{"formula": "NiAl", "sg": "Pm-3m", "case": "kink in the step along [1-11] on the (110) surface, unreconstructed, from the vicinal (10 7 -2) surface with kinks 11.6 Å apart and terraces 8.5 Å wide, the sort of kink that has 0.5 fewer Al atoms than the crystal and its terraces would have, for the Ni atom with 7 neighbours within 2.98 Å", "xc": "DFT (PBEsol)", "outward relaxation perpendicular to the vicinal surface relative to the bulk-terminated position [Å]": -0.22, "mean signed deviation of bond lengths from their bulk values [%]": -3.6, "centre of gravity of the occupied d states referenced to the Fermi energy [eV]": -1.59}
{"formula": "Zn", "sg": "P63/mmc", "case": "(11-20) surface, 15.7 Å slab, relaxed in the 1×1 cell, cut between atomic planes 1.30 Å apart, on one of the slab's two faces, for the Zn atom 0.90 Å below the outermost atom", "xc": "r2SCAN meta-GGA", "remark": "may depend on the slab's thickness", "atomic displacement along the outward surface normal from the bulk-truncated position [Å]": 0.16, "lateral atomic relaxation from the bulk-truncated position [Å]": 0.46, "QTAIM atomic charge [e]": -0.01, "shortest Zn-Zn interatomic distance [Å]": 2.472}
{"formula": "AlN", "sg": "F-43m", "case": "(100) face, Al atom 0.93 Å below the topmost atom on the N-terminated face of a relaxed 19.7 Å thick (1×1) slab, opposite face Al-terminated, cleaved between planes 1.09 Å apart", "xc": "r2SCAN meta-GGA", "remark": "may depend on the slab's thickness", "atomic displacement along the outward surface normal from the bulk-truncated position [Å]": 0.02, "lateral atomic relaxation from the bulk-truncated position [Å]": 0.00, "QTAIM atomic charge [e]": 2.40, "closest Al-N contact [Å]": 1.814, "local magnetic moment [μB]": 0.01}
{"formula": "ZrSi2", "sg": "Cmcm", "case": "(101) surface, C49 structure, axes c < a < b, 13.0 Å slab, relaxed in the 1×1 cell, a cut that shares one atomic plane's atoms between the two sides, with Si outermost on one side and Zr and Si on the other, on the side cut with Si outermost, for the Zr atom 0.48 Å below the outermost atom", "xc": "r2SCAN meta-GGA", "remark": "may depend on the slab's thickness", "atomic displacement along the outward surface normal from the bulk-truncated position [Å]": -0.12, "lateral atomic relaxation from the bulk-truncated position [Å]": 0.04, "QTAIM atomic charge [e]": 1.43, "closest Zr-Si contact [Å]": 2.629}
{"formula": "PtCoO2", "sg": "R-3m", "case": "(0001) surface, delafossite structure, 17.8 Å slab, relaxed in the 1×1 cell, cut between atomic planes 2.00 Å apart, with O outermost on one side and Pt on the other, on the side cut with O outermost, for the outermost O atom", "xc": "r2SCAN meta-GGA", "remark": "r2SCAN probably overstates the clean faces' magnetism", "atomic displacement along the outward surface normal from the bulk-truncated position [Å]": -0.05, "lateral atomic relaxation from the bulk-truncated position [Å]": 0.01, "QTAIM atomic charge [e]": -0.81, "closest O-Co contact [Å]": 1.853, "local magnetic moment [μB]": 0.12}
{"formula": "ZrO2", "sg": "P42/nmc", "case": "(101) surface, tetragonal structure, 17.8 Å slab, relaxed in the 1×1 cell, cut between atomic planes 1.17 Å apart, with O outermost on both sides, for the O atom 0.21 Å below the outermost atom", "xc": "r2SCAN meta-GGA", "atomic displacement along the outward surface normal from the bulk-truncated position [Å]": 0.03, "lateral atomic relaxation from the bulk-truncated position [Å]": 0.02, "QTAIM atomic charge [e]": -1.35, "closest O-Zr contact [Å]": 2.12}
{"formula": "W", "sg": "Im-3m", "case": "step kink (step edge ∥ [1-11]) on the (110) surface, 9-fold coordinated W site (neighbors within 3.28 Å) on vicinal (17 14 -5) with 9.2 Å wide terraces and a kink–kink distance of 11.8 Å, no reconstruction", "xc": "DFT (PBEsol)", "outward relaxation perpendicular to the vicinal surface relative to the bulk-terminated position [Å]": -0.13, "mean signed deviation of bond lengths from their bulk values [%]": -1.8, "centre of gravity of the occupied d states referenced to the Fermi energy [eV]": -2.41}
{"formula": "FeAl", "sg": "Pm-3m", "case": "(211) surface, 16.2 Å slab, relaxed in the 1×1 cell, a cut that shares one atomic plane's atoms between the two sides, with Al outermost on one side and Fe on the other, on the side cut with Fe outermost, for the Fe atom 0.72 Å below the outermost atom", "xc": "r2SCAN meta-GGA", "remark": "a lower, probably false magnetic state was set aside", "atomic displacement along the outward surface normal from the bulk-truncated position [Å]": -0.02, "lateral atomic relaxation from the bulk-truncated position [Å]": 0.15, "QTAIM atomic charge [e]": -1.30, "shortest Fe-Fe interatomic distance [Å]": 2.208}
{"formula": "Ti2AlC", "sg": "P6_3/mmc", "case": "(0001) face, MAX-phase structure, 27.4 Å slab, relaxed in the 1×1 cell, cut between atomic planes 2.28 Å apart, with Ti outermost on one side and Al on the other, on the side cut with Ti outermost, for the outermost Ti atom", "xc": "r2SCAN meta-GGA", "remark": "r2SCAN probably overstates the clean faces' magnetism", "atomic displacement along the outward surface normal from the bulk-truncated position [Å]": -0.04, "lateral atomic relaxation from the bulk-truncated position [Å]": 0.00, "QTAIM atomic charge [e]": 1.17, "closest Ti-C contact [Å]": 2.081, "local magnetic moment [μB]": 0.50}
{"formula": "CdSe", "sg": "F-43m", "case": "(100) face, slab thickness 18.4 Å, 1×1 cell, relaxed, interplanar spacing at the cleavage plane 1.53 Å, terminations Se and Cd, Cd side, Cd site at depth 2.09 Å from the outermost atom", "xc": "r2SCAN meta-GGA", "remark": "may depend on the slab's thickness", "atomic displacement along the outward surface normal from the bulk-truncated position [Å]": 0.05, "lateral atomic relaxation from the bulk-truncated position [Å]": 0.06, "QTAIM atomic charge [e]": 0.72, "closest Cd-Se contact [Å]": 2.65, "local magnetic moment [μB]": 0.00}
{"formula": "CaO", "sg": "Fm-3m", "case": "(211) face, O site 2.40 Å under the highest surface atom, optimized 1×1 slab, 15.6 Å thick, cut between layers with spacing d = 0.98 Å, Ca + O termination at both top and bottom", "xc": "r2SCAN meta-GGA", "atomic displacement along the outward surface normal from the bulk-truncated position [Å]": -0.01, "lateral atomic relaxation from the bulk-truncated position [Å]": 0.10, "QTAIM atomic charge [e]": -1.52, "closest O-Ca contact [Å]": 2.317}
{"formula": "Ir", "sg": "Fm-3m", "case": "step along [1-10] on the (110) surface, unreconstructed, one layer high, from the vicinal (3 3 -1) surface with terraces 5.8 Å wide, for the Ir atom with 11 neighbours within 3.25 Å", "xc": "DFT (PBEsol)", "outward relaxation perpendicular to the vicinal surface relative to the bulk-terminated position [Å]": 0.06, "mean signed deviation of bond lengths from their bulk values [%]": -0.1, "centre of gravity of the occupied d states referenced to the Fermi energy [eV]": -3.62}
{"formula": "TiN", "sg": "Fm-3m", "case": "type A step edge (close-packed, square-microfaceted) on the titanium-terminated (111) face, unreconstructed single-layer step, vicinal (223) surface, terrace width 12.0 Å, most stable edge termination in PBEsol at mid-range chemical potentials, lowest-coordinated atom 3-fold N, excess of 1.3 N atoms per period relative to bulk plus terraces, for the 3-fold coordinated N atom (cutoff 2.53 Å)", "xc": "DFT (PBEsol)", "outward relaxation perpendicular to the vicinal surface relative to the bulk-terminated position [Å]": -0.17, "mean signed deviation of bond lengths from their bulk values [%]": -9.0}
{"formula": "CoAl", "sg": "Pm-3m", "case": "(111) face, top Co atom on the Co termination, 16.3 Å thick (1×1) slab with opposite Al and Co terminations, cut between layers 0.81 Å apart and relaxed", "xc": "r2SCAN meta-GGA", "atomic displacement along the outward surface normal from the bulk-truncated position [Å]": -0.16, "QTAIM atomic charge [e]": -1.25}